Calculated properties

[MACE-MPA-0 (machine-learned potential)] WTa5C6 (C2/m) (remark: without LO-TO splitting): ω_max(Γ) = 660 cm^-1
[PET-OMat-S (machine-learned potential)] CoRuTiGe (F-43m) (remark: without LO-TO splitting): ω_max(Γ) = 242 cm^-1
[SevenNet-l3i5 (machine-learned potential)] Na5HCl4 (I4/mmm) (remark: without LO-TO splitting): ω_max(Γ) = 634 cm^-1
[DFT (PBEsol)] LiTl2TiCl6 (P-3m1) (remark: without LO-TO splitting): ω_max(Γ) = 388 cm^-1
[PET-OMAD-S+D3(BJ) (machine-learned potential)] GaIn3N2As2 (Cm) (remark: without LO-TO splitting): ω_max(Γ) = 548 cm^-1
[Stillinger-Weber (force field)] Zn2Hg3Se2Te3 (Cm) (remark: without LO-TO splitting): ω_max(Γ) = 305 cm^-1
[PET-OMAD-S+D3(BJ) (machine-learned potential)] Hg3Se2Te (Cc) (remark: without LO-TO splitting): ω_max(Γ) = 185 cm^-1
[PET-MAD-S 1.6 (machine-learned potential)] ordered Ba0.5Ca0.5Te2 (P4/nbm) (remark: without LO-TO splitting): ω_max(Γ) = 181 cm^-1
[PET-MAD-S 1.6 (machine-learned potential)] TaFr2OCl5 (I4mm) (remark: without LO-TO splitting): ω_max(Γ) = 916 cm^-1
[bond-order (force field)] ordered Cd0.2Zn0.8Te (I-4) (remark: without LO-TO splitting): ω_max(Γ) = 239 cm^-1
[DFT (PBEsol)] Bi5Au3Sb (P31m) (remark: without LO-TO splitting): ω_max(Γ) = 141 cm^-1
[PET-OMAD-S (machine-learned potential)] AgMg2Sr (Cmcm) (remark: without LO-TO splitting): ω_max(Γ) = 222 cm^-1
[DFT (PBEsol)] Fe2Ti4As3 (Amm2) (remark: without LO-TO splitting): ω_max(Γ) = 367 cm^-1
[DFT (PBEsol)] SnAg2STe2 (Cmc2_1) (remark: without LO-TO splitting): ω_max(Γ) = 273 cm^-1
[PET-OMat-S (machine-learned potential)] Sc4TiSb5 (I4/mmm) (remark: without LO-TO splitting): ω_max(Γ) = 220 cm^-1
[PET-OMat-S (machine-learned potential)] IrNbMg2 (F-43m) (remark: without LO-TO splitting): ω_max(Γ) = 335 cm^-1
[DFT (PBEsol)] OsCrKO6 (P312) (remark: not the ground state; doubtful; without LO-TO splitting): ω_max(Γ) = 730 cm^-1
[DFT (PBEsol)] In2Cu2Sn (C2/c) (remark: without LO-TO splitting): ω_max(Γ) = 217 cm^-1
[DFT (PBEsol)] Pt4Mo (I4/m) (remark: without LO-TO splitting): ω_max(Γ) = 177 cm^-1
[PET-OMat-S (machine-learned potential)] BiAlS2 (P2/c) (remark: without LO-TO splitting): ω_max(Γ) = 403 cm^-1
[DFT (PBEsol)] Y3CBi (P6_3/mmc) (remark: without LO-TO splitting): ω_max(Γ) = 622 cm^-1
[PET-MAD-S 1.6 (machine-learned potential)] PbK2SeTe (P2_1/m) (remark: without LO-TO splitting): ω_max(Γ) = 192 cm^-1
[DFT (PBEsol)] Ni2AuCuSn4 (P-3m1) (remark: without LO-TO splitting): ω_max(Γ) = 241 cm^-1
[DFT (PBEsol)] HfTaNiSi2 (C2/m) (remark: without LO-TO splitting): ω_max(Γ) = 481 cm^-1
[DFT (PBEsol)] LaZn2As2 (P-3m1) (remark: without LO-TO splitting): ω_max(Γ) = 205 cm^-1
[DFT (r2SCAN)] Ni5Cr (P-62m) (remark: doubtful; without LO-TO splitting): ω_max(Γ) = 291 cm^-1
[DFT (PBEsol)] AlAu2Ti5 (I4/mmm) (remark: without LO-TO splitting): ω_max(Γ) = 309 cm^-1
[DFT (PBEsol)] Ni2Nb3 (I4/mmm) (remark: without LO-TO splitting): ω_max(Γ) = 236 cm^-1
[DFT (PBEsol)] Ti2GaN (R3m) (remark: without LO-TO splitting): ω_max(Γ) = 617 cm^-1
[PET-OMat-S (machine-learned potential)] Co5Ru2 (R-3m) (remark: without LO-TO splitting): ω_max(Γ) = 254 cm^-1
[PET-OMat-S (machine-learned potential)] FeZrSb (P6_3mc) (remark: without LO-TO splitting): ω_max(Γ) = 227 cm^-1
[PET-MAD-S 1.6 (machine-learned potential)] MoTa8 (I4/mmm) (remark: without LO-TO splitting): ω_max(Γ) = 178 cm^-1